Simulation summary

1. Cu (fcc) sigma-3 (111)[11̄0] symmetric tilt grain boundary containing H, A = 0.66 nm² per solute: r2SCAN (remark: this method missed its lab check) energy change on moving the solute from an interstitial site in bulk Cu to the most stable segregation site -0.01 eV